formula; symmetry; functional; result
nickel manganese selenide (NiMnSe4); P2/m; r²SCAN+rVV10; "states at the Fermi level per eV per atom of its element (Ni 3d) 0.46; states at the Fermi level per eV per atom of its element (Mn 3d) 0.11; states at the Fermi level per eV per atom of its element (Se 4p) 0.34"
SrNiPdGa2 intermetallic; I-4m2; r²SCAN; "permittivity at 633 nm (ε1) -7.8; permittivity at 633 nm (ε2) 13"
Fe7ZnAl4; P-3m1; r²SCAN; density 6.22 g/cm³
Cu13Ge3MoS16; P-43n; r²SCAN; "shear modulus 35.8 GPa; Young's modulus 94.0 GPa; Poisson ratio 0.31; density 4.68 g/cm³; hydrostatic bulk modulus 84.3 GPa; universal anisotropy index 0.62"
Sc2Mg3 intermetallic; P4/mmm; r²SCAN; "shear modulus 29.5 GPa; Young's modulus 73.6 GPa; Poisson ratio 0.25; density 2.34 g/cm³; hydrostatic bulk modulus 48.9 GPa; universal anisotropy index 3.7"
elpasolite Cs2NaLuCl6; -; r²SCAN+rVV10; "nearest neighbours (Lu–Cl) 2.57 Å; nearest neighbours (Na–Cl) 2.71 Å; nearest neighbours (Cs–Cl) 3.73 Å"
TiCuGa2 intermetallic; P4/mmm; r²SCAN; "colour CIELAB (L*) 75; colour CIELAB (a*) -4; colour CIELAB (b*) 0.00; colour CIELAB (C*) 4"
barium gallium silicide (Ba2GaSi3); Fmmm; r²SCAN; resistivity times mean free path along worst axis 50.2 ×10⁻¹⁶ Ω m²
Ca5YPd6 intermetallic; Cmmm; r²SCAN; "colour CIELAB (L*) 85; colour CIELAB (a*) -1; colour CIELAB (b*) 19; colour CIELAB (C*) 19"
LaHfZrIr2 intermetallic; I-4m2; r²SCAN; "states at Fermi level with spin-orbit coupling 0.82 per eV per atom; cohesive energy with spin-orbit coupling 6.53 eV/atom"
Ni14CuZn; Amm2; r²SCAN; magnetic moment 0.6 μB/atom
niobium sulfide (Nb14S5); Pnma; r²SCAN; resistivity times mean free path along worst axis 50.4 ×10⁻¹⁶ Ω m²
Sc6Rh5Al7 intermetallic; P6_3/mcm; r²SCAN; volume 17 Å³/atom
magnesium beryllium boride (MgBeB14); Imma; r²SCAN shifted to the HSE06 gap; "theoretical onset above band gap 0.88 eV; onset of direct absorption at 10 per μm 2.94 eV; direct absorption at 589 nm 0.00 per μm; efficiency of an ideal solar cell 0.5 μm thick by direct absorption 8.5 %"
NH4ScF4; Pnma; r²SCAN+rVV10; "mean Bader basin volume (N) 15.6 Å³; mean Bader basin volume (H) 2.5 Å³; mean Bader basin volume (Sc) 8.1 Å³; mean Bader basin volume (F) 16.3 Å³"
KAg2AsSe3S; Cm; r²SCAN+rVV10; "nearest neighbours (As–S) 2.19 Å; nearest neighbours (As–Se) 2.34 Å; nearest neighbours (Ag–S) 2.55 Å; nearest neighbours (K–S) 3.19 Å"
π-Cr3Ni2N; -; r²SCAN; "mean Bader charge (Cr) 0.91 e; mean Bader charge (Ni) -0.57 e; mean Bader charge (N) -1.60 e"
barium ytterbium cadmium phosphide (BaYbCdP2); Cmc2_1; r²SCAN+rVV10; volume 26 Å³/atom
Ba2CuZn3; Fmmm; r²SCAN; formation energy -0.1 eV/atom
Sn3TeSe8; R-3m; r²SCAN+rVV10; states at Fermi level with spin-orbit coupling 0.05 per eV per atom
Bi2Se2Cl7; P4/n; r²SCAN+rVV10; formation energy -1.0 eV/atom
barium aluminum antimonide (Ba3Al2Sb4); C2/m; r²SCAN+rVV10; "electrons per atom (filled shells, Ba 5p) 6.0; band centre from the Fermi level (filled shells, Ba 5p) -13.98 eV; electrons per atom (filled shells, Al 3p) 2.0; electrons per atom (filled shells, Sb 5s) 1.7; band centre from the Fermi level (filled shells, Sb 5s) -9.04 eV; electrons per atom (filled shells, Sb 5p) 4.3"
LaZn9In2 intermetallic; R-3m; r²SCAN; "interband ε2 (3 eV) 15; interband ε2 (5 eV) 3.0"
C16H14FeN5O3S; P-1; r²SCAN+rVV10; magnetic moment 0.0 μB/atom